First-principles data

According to rev-vdW-DF2//r2SCAN+rVV10, N2O adsorbed on Si(110)-(1×1)-H with monolayer H termination of the top Si atoms (coverage 0.80 per nm², reacted: split into N2 (unbound) and O (on Si), 1 N-O bond opened) (remark: not checked against measurements; other products may be lower) has an energy change on reactive adsorption of the gas-phase molecule (negative if exothermic) of -3.69 eV.
According to ωB97M-V//r2SCAN+rVV10, SiCl2 adsorbed on α-cristobalite SiO2(101) with 4.9 single silanols per nm² (coverage 0.61 per nm², reacted: SiOHCl2 (with OH from the surface, on Si)) (remark: the same calculation in r2SCAN+rVV10 missed its lab check; other products may be lower) has an energy change on reactive adsorption of the gas-phase molecule (negative if exothermic) of -1.61 eV.